Simulation summary

Ti$_2$AgCd in P4/mmm | optB86b-vdW | density 7.56 g/cc | E$_{compound}$ − E$_{competing}$ phases 120 meV per atom | density of states at the Fermi level 1.30 per eV per atom
Cu2MnSn in Fm-3m | r²SCAN | density 8.38 g/cc | E$_{compound}$ − E$_{competing}$ phases 71 meV per atom | cohesive energy 3.56 eV atom⁻¹ | density of states at the Fermi level 0.25 per eV per atom
GdNb$_3$Te$_6$ in Cm | r²SCAN | density 6.87 g/cc | E$_{compound}$ − E$_{competing}$ phases 66 meV per atom | cohesive energy 4.46 eV atom⁻¹
K$_2$LiVS$_4$ in Fddd | r²SCAN+rVV10 | density 2.19 g/cc | E$_{compound}$ − E$_{competing}$ phases -13 meV per atom | cohesive energy 3.95 eV atom⁻¹
AgIO$_4$ in I$\bar{4}$2m | r²SCAN+rVV10 | density 5.42 g/cc | E$_{compound}$ − E$_{competing}$ phases 203 meV per atom | cohesive energy 2.78 eV atom⁻¹; vs lab value: AgIO4 (I41/a): density 5.57 g/cm³
Ba$_4$OCl$_6$ in P6$_3$mc | r²SCAN+rVV10 | density 4.01 g/cc | E$_{compound}$ − E$_{competing}$ phases -40 meV per atom | cohesive energy 4.84 eV atom⁻¹; vs lab value: density 3.98 g/cm³ (single crystal, directly measured density, direct density measurement)
SrEuSe2 in P63mc | r²SCAN | density 5.46 g/cc | E$_{compound}$ − E$_{competing}$ phases 60 meV per atom | cohesive energy 4.55 eV atom⁻¹
NaBa$_2$NbO$_4$(O$_2$) in Imm2 | r²SCAN | density 5.09 g/cc | E$_{compound}$ − E$_{competing}$ phases 81 meV per atom | cohesive energy 5.44 eV atom⁻¹
LaBi$_3$O$_4$Te$_2$ in P$\bar{1}$ | r²SCAN+D4 | density 8.74 g/cc
1T-MnO$_2$ | r²SCAN+U+rVV10 | density 4.60 g/cc | E$_{compound}$ − E$_{competing}$ phases 74 meV per atom; vs lab value: MnO2 (phase not stated): density 5026 kg/m³ (298 K)
ordered Ba$_{0.5}$Sr$_{1.5}$NbMoO$_6$ in P222 | r²SCAN | density 6.12 g/cc | E$_{compound}$ − E$_{competing}$ phases 9 meV per atom | cohesive energy 6.19 eV atom⁻¹
Li$_2$MgSi in F$\bar{4}$3m | GGA-PBE | density 1.70 g/cc | cohesive energy 2.56 eV atom⁻¹
barium iron molybdenum oxide Ba2FeMoO6 in I4/mmm, No. 139 | r²SCAN | density 6.60 g/cc | E$_{compound}$ − E$_{competing}$ phases 11 meV per atom | cohesive energy 5.71 eV atom⁻¹ | density of states at the Fermi level 0.19 per eV per atom
RbAlTiO$_4$ in P6$_3$ | r²SCAN | density 3.11 g/cc | cohesive energy 5.97 eV atom⁻¹
Li$_4$NpO$_5$ in I4/m | r²SCAN | density 5.86 g/cc | E$_{compound}$ − E$_{competing}$ phases -32 meV per atom | cohesive energy 5.11 eV atom⁻¹
ThMgIn in P-62m | r²SCAN | density 7.57 g/cc | cohesive energy 3.65 eV atom⁻¹ | density of states at the Fermi level 0.524 per eV per atom
beta-ReO$_2$ | r²SCAN | density 11.61 g/cc | E$_{compound}$ − E$_{competing}$ phases -76 meV per atom | cohesive energy 6.05 eV atom⁻¹; vs lab value: density 11.4 g/cm³ (orthorhombic)
Co2P in Pnma | r²SCAN | density 7.75 g/cc | E$_{compound}$ − E$_{competing}$ phases 50 meV per atom | cohesive energy 4.69 eV atom⁻¹ | density of states at the Fermi level 0.26 per eV per atom; vs lab value: density 7.4 g/cm³ (pycnometry)
BaRh$_4$P$_4$ in C2/m, no spin | r²SCAN+rVV10 | density 6.30 g/cc | cohesive energy 5.25 eV atom⁻¹ | density of states at the Fermi level 0.436 per eV per atom
Cs$_3$W$_2$Cl$_9$ in R3m | r²SCAN+U+rVV10 | density 4.46 g/cc
Bi$_2$NiGaO$_6$ in P4mm | r²SCAN+U | density 8.62 g/cc | density of states at the Fermi level 0.161 per eV per atom
CrRh$_2$Te$_4$ in C2/m | GGA-PBE | density 7.90 g/cc | E$_{compound}$ − E$_{competing}$ phases 56 meV per atom | cohesive energy 3.90 eV atom⁻¹ | density of states at the Fermi level 0.57 per eV per atom
Gd2RhAs2 in P63/mmc | r²SCAN | density 8.39 g/cc | cohesive energy 5.20 eV atom⁻¹ | density of states at the Fermi level 0.55 per eV per atom
LiLu$_5$Ti$_2$O$_{12}$ in P2$_1$/c | r²SCANh | density 8.51 g/cc